Crystal & System & Functional & Remark & Distance of closest approach r0 at E = 30 eV [angstrom] & Distance of closest approach r0 at E = 100 eV [angstrom] & Distance of closest approach r0 at E = 300 eV [angstrom] & Distance of closest approach r0 at E = 1000 eV [angstrom] & Distance of closest approach r0 at E = 3000 eV [angstrom] \\
\hline
an isolated pair of neutral Ru and Pd atoms & lowest electronic state found, head-on collision, by centre-of-mass energy & scalar-relativistic CCSD(T) & not checked against measurements & 1.389 & 1.138 & 0.916 & 0.694 & 0.4947 \\